(101) surface of α-cristobalite SiO<sub>2</sub> with a single-silanol density of 4.9 nm⁻², Si atom (in Cl2H2NSi; bonded to N and 2 Cl, and to O of the surface) of the adsorbed product of the step O-SiCl3* + NH3 → O-SiCl2(NH2)* + HCl (earlier: SiCl4 binds at O-H and loses Cl as HCl), coverage 0.61 × 10¹⁴ cm⁻²
functional: r2SCAN on r2SCAN+rVV10 geometries
remark: the product may have lower forms
ground-state QTAIM charge of Si: 3.05 e
final-state Bader charge of Si, including the core-hole charge: 2.86 e
gain in QTAIM electron population of the adsorbate due to the core hole (exaggerates the charge transfer): 0.23

adsorbate-free Si(100) with buckled Si-Si dimers in a p(2×2) arrangement, Si atom (in C3H9Si; bonded to 3 C, and to Si of the surface) of the adsorbed product of the step SiMe3(NMe2) → SiMe3* + NMe2*, coverage 0.85 × 10¹⁴ cm⁻²
functional: r2SCAN on r2SCAN+rVV10 geometries
remark: the product may have lower forms
ground-state QTAIM charge of Si: 2.28 e
final-state Bader charge of Si, including the core-hole charge: 1.00 e
gain in QTAIM electron population of the adsorbate due to the core hole (exaggerates the charge transfer): 0.96